Task: estimate the r2SCAN result for orthorhombic Ba6SnGe2 [Immm].
Answer: electron DOS effective mass 1.2 m0, CB effective density of states at 300 K 3.4e+19 cm^-3, energy of the next same-spin conduction band above the lowest conduction band 0.02 eV, hole mass 0.65 m0, m*_DOS,h 1.9 m0 and VB effective density of states at 300 K 6.7e+19 cm^-3

Q: What does r2SCAN+rVV10 give for triclinic C14H14O6 [P-1]?
A: The electron DOS effective mass is 11 m0, the CB effective density of states at 300 K is 9e+20 cm^-3, the energy distance from the lowest conduction band to the next is 0.17 eV, the hole mass is 4.2 m0, the m*_DOS,h is 4.5 m0 and the VB effective density of states at 300 K is 2.4e+20 cm^-3.